Calculated properties

[DFT (r2SCAN)] S replacing Si at the (101) twin boundary of C54-type TiSi2, 1.24 solute atoms nm⁻², cell setting with a shortest and c longest (remark: not checked against measurements; the solute's site lies off the boundary plane): minimum E_seg with respect to an equivalent bulk TiSi2 site (negative if bound) = 0.17 eV